First-principles data

K$_{2}$Li$_{2}$Se$_{4}$Th in #12; r²SCAN+rVV10; energy of formation: -1.7 eV/atom
Ca$_{2}$CuP$_{3}$Pt$_{7}$ in #119; r2SCAN; width of hyperbolic range: 0.00 eV; mean interband ε2 from 800 to 2500 nm: 43